Formula	Space group	Case	Functional	Remark	Result
In-Zn-O in the amorphous phase (In:Zn at. ratio 1:5)	-	O atom (bonded to 2 In and 2 Zn; 3.77 Å from the defect) at an O vacancy holding two H (charge +2; as one H on metal and a hydroxyl; the missing O was bonded to 1 In and 3 Zn; nearest metals Zn at 1.9 Å, Zn at 2.2 Å, In at 2.3 Å, Zn at 2.8 Å and Zn at 3.1 Å)	r2SCAN meta-GGA	not checked against measurements; a learned potential made the glass; without the cell's charged background, about 0.2 eV higher per unit of positive charge; with the core hole its sign may differ	initial-state O 1s binding-energy shift (relative to its element's mean in the defect-free film) 0.01 eV; initial-state O 1s binding-energy shift (relative to the same atom without the defect) 0.04 eV
gaseous LaMe	-	name: methyllanthanum	ωB97M-V//ωB97X-D3(BJ)	-	ground-state spin multiplicity 1
the reaction CH3OH* → CH2OH* + H* on Mo(110) precovered with 10.7 F per nm²	-	1.12 nm² cell	RPBE//rev-vdW-DF2	the layer has a lower arrangement that the search missed; the barrier may be too high, as the path starts above the reactants' lowest state; counts from the reactant's rearranged layer; the top may be too high, as its layer is in a higher form than the reactant's	energy of the transition state less that on the clean surface, both relative to the gas 0.73 eV
the gas-phase reaction MoOCl4 + Si(OH)(OSiH3)3 → MoO(OSi(OSiH3)3)Cl3 + HCl	-	second reactant: a molecular model of a lone silanol; surface modeled: silica	ωB97X-D3(BJ)	-	activation entropy at 298 K and 1 bar (from separated reactants, singlet path) -213.6 J/(mol K); zero-point contribution to the activation enthalpy (from separated reactants, singlet path) -7.3 kJ/mol
dimerized Si(100)-(2×1) with one terminal Si-F bond per dimer atom	-	etch step (*Si)CF3 → *SiF + CF2(g) (CF2 leaving; once the site has reacted with 2 F2; C in place of the reacting Si atom), 1.18 nm² supercell	HSE06-D3(BJ)//r2SCAN+rVV10	its k-points omit Γ, so the gap may be too wide; may include the relief of strain in an etched pit; other bonds change too	calculated gap of the thin slab with its surface states (after the step, with any gaseous product gone) 2.03 eV; highest occupied level of the slab (after the step, with any gaseous product gone, relative to vacuum) -7.20 eV; lowest unoccupied level of the slab (after the step, with any gaseous product gone, relative to vacuum) -5.17 eV
perovskite SrZrO3	-	(110) film at +2% biaxial strain, space group Pnma	r2SCAN+rVV10	not checked against measurements	effective coordination number of Zr 6; largest displacement of Zr from its ideal site 0.00 Å; largest displacement of O from its ideal site 0.45 Å
gas-phase electron-impact dissociative ionization CHF₂CF₂ + e⁻ → H⁺ + C₂F₄ + 2e⁻	-	parent molecule: 1,1,2,2-tetrafluoroethyl radical	r2SCAN-D4//ωB97X-D3(BJ)	not checked against measurements	thermochemical threshold energy at 0 K 15.84 eV
β-Ga₂O₃	C2/m, monoclinic	Pt(Ga), Ga site with O coordination number 6 and average bond distance 2.00 Å, supercell moment 1 μB for charge 0, 0 μB for charge -1	DD-r2SCAN	a lower electronic state was found; the host also self-traps holes; such barriers missed their lab check, and real ones can be far lower	Marcus capture barrier (hole capture at charge -1) 1.68 eV
Ge–O bond scission by H₃PO₄ in water for GeH₂(GeH₃)–OH (a cluster model of Ge)	-	associative pathway, 3 additional explicit waters, etchant concentration 1 mol/L	r2SCAN-D4/SMD//B3LYP-D4	this method missed its lab check	Gibbs energy of the reactant complex relative to the separated reactants (25 °C) 14.1 kJ/mol; Gibbs energy of the first transition state relative to the separated reactants (Ge-O forms and H transfer, 25 °C) 43.9 kJ/mol; Gibbs energy of the intermediate relative to the separated reactants (adduct, 25 °C) 11.7 kJ/mol; Gibbs energy of the product complex relative to the separated reactants (25 °C) -3.8 kJ/mol
yttrium-doped Hf₀.₅Zr₀.₅O₂, monoclinic P21/c polymorph, 6.25% cation-site substitution, 1.56% of O sites vacant as compensation	-	epitaxially strained to the (001) plane of the polar phase at -1% biaxial strain, in its own lowest-energy orientation, single Hf₁₅Zr₁₅Y₂O₆₃ SQS	r2SCAN+rVV10	-	volume per cation site 34.44 Å³; mean in-plane stress (positive if tensile) -5.5 GPa
RhAl	Pm-3m, cubic	nickel on a rhodium site at an antiphase domain boundary lying on (110), R = 1/2[1-11], after in-plane sliding away from the ideal structure	r2SCAN meta-GGA	not checked against measurements	segregation energy (on the site nearest the fault plane, negative if bound) -0.454 eV
gas-phase reaction Hf(CH3)2Cp2 + Si(OH)(NH2)3 → Hf(OSi(NH2)3)(CH3)2Cp + CpH	-	second reactant: a molecular model of a silanol on nitride; surface modeled: silicon nitride	ωB97M-V//ωB97X-D3(BJ)	not checked against measurements; part of the path wasn't followed, so the barrier may be higher	activation enthalpy at 298 K (from separated reactants, singlet path) 62.2 kJ/mol
O vacancy with added N near the amorphous HfO₂/amorphous InGa₃Zn₂O₈ interface	-	a-HfO₂ side of interface 1, d = 1.0 Å	HSE06 hybrid DFT	one site in one model	net spin moment (charge state +3) 0.00 μB; length of the N atom's shortest bond, to O (charge state +3) 1.424 Å; intrinsic atomic orbital (IAO) charge of the N atom (charge state +3) -0.25 e
substrate-free 1L 2H-MoTe₂ with one Ti adatom	-	-	r2SCAN+rVV10 with spin–orbit coupling	the same atoms are lower as another defect; such values missed their lab check	transition level above valence band (0/-1) 1.24 eV; transition level below conduction band (0/-1) -0.20 eV; transition level relative to the vacuum level (0/-1) -3.70 eV
w-AlN	-	W(Al), 1×10²⁰ cm⁻³ of defects in the +3 charge state, neglecting phonon-carrier scattering	r2SCAN + T-matrix and Boltzmann transport	this method missed its lab check on dopants that give free carriers	mean phonon-defect scattering rate from the mass change alone (2 THz) 7.1 ns⁻¹; mean phonon-defect scattering rate from the mass change alone (3 THz) 120 ns⁻¹; mean phonon-defect scattering rate from the mass change alone (4 THz) 550 ns⁻¹; mean phonon-defect scattering rate from the mass change alone (6 THz) 89 ns⁻¹; mean phonon-defect scattering rate from the mass change alone (8 THz) 56 ns⁻¹; mean phonon-defect scattering rate from the mass change alone (12 THz) 76 ns⁻¹
HBr-adsorbed Ge(100) (θ = 1.6 HBr/nm², clean starting surface: p(2×2), buckled dimers)	-	surface unit cell of 1.28 nm²	HSE06//r2SCAN+rVV10	r2SCAN+rVV10 missed its lab check on level shifts	shift of the vacuum level from the unmodified surface (against the potential deep in the slab) 0.47 eV
amorphous In-Ga oxide (In:Ga = 3:1)	-	O atom (bonded to 3 In at 2.02 to 2.09 Å), defect-free, quenched sample 1	r2SCAN with semicore states	such values missed their lab check; a learned potential made the glass	quadrupole coupling C_Q of ¹⁷O 4.48 MHz
acetylacetone (enol) adsorbed on chlorinated rutile TiO2(110), with 2.6 terminal Cl and 2.6 bridging Cl per nm²	-	coverage 0.87 per nm², intact	HSE06-D3//r2SCAN+rVV10	not checked against measurements; depends on the slab's thickness	adsorption energy (negative if bound) -1.61 eV
reaction in water with reactants Si(CH₃)₃(NHSiH₃) and H₃PO₄ and products Si(CH₃)₃(OP(O)(OH)₂) and SiH₃(NH₂)	-	undissociated species, c = 1 mol/L, pure H2O as implicit solvent only	PBE0-D3(BJ)/SMD//B3LYP-D4	checked against only a few measurements	Gibbs energy of reaction at 25 °C -46.3 kJ/mol
gas-phase dissociative electron attachment e⁻ + Si(SiMe3)Cl3 → SiCl3⁻ + SiMe3	-	-	B2GP-PLYP-D3(BJ)//ωB97X-D3(BJ)	not checked against measurements	thermochemical threshold energy at 0 K 0.73 eV
InAs:Si (F-43m, N_Si = 5.6×10²⁰ cm⁻³, 3.12% of In sites)	-	ordered neutral dopants, r2SCAN+rVV10 lattice parameters of the pristine host, spin-orbit coupling neglected	r2SCAN meta-GGA	not checked against measurements	band velocity relative to the undoped band's (corrected for the array's band folding, at the Fermi surface) 0.96; spectral weight kept by the unfolded band (at the Fermi surface) 78 %; share of the band on Si (at the Fermi surface) 2.6 %; share of the band on the replaced atom before doping (at the Fermi surface) 2.0 %
gaseous N,N-dimethylpropylamine (NMe2Pr)	-	C atom (bonded to 2 H and 2 C), isolated molecule	HSE06 ΔSCF on r2SCAN+rVV10 geometries	-	core-level C 1s binding energy (from the vacuum level, calibrated to one measured line) 290.48 eV; core-level C 1s binding-energy shift (relative to C bonded to 4 H in gaseous CH4) -0.36 eV
N on O's site in amorphous In-Ga oxide (In:Ga = 2:1)	-	at an O site originally bonded to Ga at 1.90 Å, In at 2.14 Å, In at 2.20 Å, In at 2.43 Å	DD-PBE0	a learned potential made the glass; not checked against measurements, and a related check on crystals missed; one site in one model	transition level below conduction band (+1/-1) 0.92 eV; transition level above valence band (+1/-1) 2.30 eV
an extra Nb atom in amorphous WN	-	relaxed from the largest voids, mean over sites	r2SCAN meta-GGA	a learned potential made the glass	Bader charge of Nb (at the easiest hop's saddle) 1.77 e; Bader volume of Nb (at the easiest hop's saddle) 12.3 Å³; magnetic moment of Nb (at the easiest hop's saddle) 0.0 μB; distance from Nb to its nearest atom (at the easiest hop's saddle) 1.99 Å